Calculated properties

formula, symmetry, functional, states at Fermi level with spin-orbit coupling [per eV per atom]
PdAu2Ge4, P2/m, r²SCAN, 0.35